DFT results

Formula	Space group	System	observed	Theory	Remark	Result
ScBiO4	C2/c	-	-	PBEsol	-	mean electron mass 0.34 electron masses
Co₂Si₂Ge	No. 164	-	-	PBEsol	-	energy of formation -0.41 eV per atom
Hf2Ti3VIn2C2	Fmmm	-	-	r2SCAN+SOC	-	energy of formation -0.56 eV per atom
SbSBr (antimony sulfide bromide)	No. 12	pressure: 4 GPa	SbSBr (Pnma) at ambient pressure: optical gap = 2.22 eV (optical absorption)	DD-r2SCANH	-	calculated smallest direct gap 2.327 eV
CsYSnCl₆	No. 149	under biaxial strain of -2.25% in the (0001) plane	-	PET-OMAD-S (machine-learned potential)	-	volume 36.2 Å³ per atom
Rb₂Ag₂ThO₄	No. 12	-	-	HSE06	-	energy of formation -1.72 eV per atom
WAlO₄	No. 12	under biaxial strain of -1% in the (001) plane	-	DD-r2SCANH	-	calculated smallest direct gap 2.890 eV
SrPtBi2	Cmmm	-	-	r2SCAN	doubtful	mean Fermi velocity 5.073 10⁵ m/s
ZrSi4C5	I-4	-	-	PET-OMAD-S (machine-learned potential)	-	elastic constant C44 103.9 GPa; Poisson's ratio (Hill average) 0.307; longitudinal speed of sound in a polycrystal 8.914 km/s; transverse speed of sound in a polycrystal 4.708 km/s; elastic Debye temperature 696.1 K
InGa₆P₄Sb₃	No. 8	-	-	r2SCAN	-	density 4.981 g/cm³; mean distance to the nearest neighbour 2.437 Å; lattice constant a 13.66 Å; lattice constant b 4.091 Å; lattice constant c 12.25 Å; β of the conventional cell 95.51 °
V₂CrMo₂	No. 107	-	-	LDA	doubtful: it includes the strain energy of another functional's geometry	energy of mixing from V2Cr3 and V2Mo3 in the I4/mmm structure 30.16 meV/atom
BeZn4STe4	I-4	-	-	HSE06	-	calculated smallest direct gap 2.716 eV
RbPbTlBr6	P312	-	-	DD-r2SCANH	-	calculated band gap 3.32 eV
Cd3ZnSe3Te	Pm	-2.4% biaxial strain in the (010) plane	-	HSE06	without LO-TO splitting	top optical phonon 218 cm⁻¹
TiCo₂Al₃	No. 123	-	-	MACE-MPA-0 (machine-learned potential)	-	volume 13.1 Å³ per atom
Ag₂TaAsO₆	No. 2	-	-	r2SCAN	-	hole mass (harmonic mean over directions) 2.700 m_e
Pb₂CdSTe₂	No. 164	-	-	r2SCAN	-	energy of formation -0.52 eV per atom
NbW₂MoSi₈	No. 65	-	-	r2SCAN	-	volume 13.7 Å³ per atom
SrIrGe3	Fmm2	-	-	rev-vdW-DF2	-	density of states within about 0.4 eV of the Fermi level 0.371 states/eV per atom
KAuO2	Cmcm	-1.5% biaxial strain in the (001) plane	-	PET-OMAD-S (machine-learned potential)	-	energy relative to the unstrained cell 1.727 meV/atom; mean in-plane stress, positive in tension -1.007 GPa
ordered Mg₂Si₀.₅Ge₀.₅O₄	No. 156	-	-	HSE06	doubtful: it includes the strain energy of another functional's geometry	energy of mixing from Mg2SiO4 and Mg2GeO4 in the P-3m1 structure 0.992 meV/atom
K4H2ClBr	P2/m	at 6 GPa	-	r2SCAN	-	volume 22.2 Å³ per atom
TiNbAl6	Cmmm	-	-	r2SCAN	-	density of states within about 0.2 eV of the Fermi level 0.297 states/eV per atom
ordered In₀.₄Ga₀.₄Al₀.₂As₀.₄P₀.₆	No. 8	-	-	r2SCAN	-	energy of formation -0.48 eV per atom